{"formula": "a Ga dangling bond (backed by three N) with added SH near the interface of Al2O3 on Al0.25Ga0.75N(0001)", "case": "0.8 Å into the Al0.25Ga0.75N from interface 1, the Ga face, (0001), of Al0.25Ga0.75N against Al2O3", "xc": "HISS", "remark": "one site in one model; the site was built around H, so may be tight; a lower structure may be missing; its depth differs with its charge; not checked against measurements", "free-radical SH binding energy (positive for binding), total charge 0 unchanged [eV]": 1.81, "binding energy of SH relative to the free radical (positive = bound), Fermi energy at the Al0.25Ga0.75N gap centre [eV]": 0.63, "SH binding energy (positive = bound), free-radical reference, Fermi level at the bottom of the Al0.25Ga0.75N conduction band [eV]": 1.20}
{"formula": "an O vacancy with added SH near the interface of amorphous Al2O3 on amorphous InGaZnO4", "case": "0.6 Å into the amorphous Al2O3 from interface 1", "xc": "DFT-HSE06", "remark": "one site in one model; a lower structure may be missing; the passivant doesn't stay bonded at the defect; its depth differs with its charge; not checked against measurements", "free-radical SH binding energy (positive for binding), total charge +2 unchanged [eV]": -0.78}